Simulation summary

Compound	System	Method	Remark	Result
O-site C near the a-Al2O3/a-InGaZnO4 interface	0.1 Å into the a-InGaZnO4 from interface 2	TASK	one site in one model; the glass itself may hold the carrier; includes a wider rearrangement of the stack; an unsure charge correction; its depth differs with its charge; the same calculation in HSE06 missed its lab check	ε(+6/+4) − E_VBM, a-InGaZnO4 1.72 eV; ε(+4/0) − E_VBM, a-InGaZnO4 1.81 eV
near-interface V_Ge in a SiO2/Si0.75Ge0.25(110) stack (Si0.75Ge0.25 strained to the Si lattice)	2.9 Å inside the Si0.75Ge0.25 at interface 1, a site bonded to 1 Ge and 3 Si, Fermi level at Si0.75Ge0.25 VBM, with Ge as reservoir	HISS	one site in one model; a nearby site is lower; a lower state of another sort isn't counted; not checked against measurements	formation energy (q = +1) 4.12 eV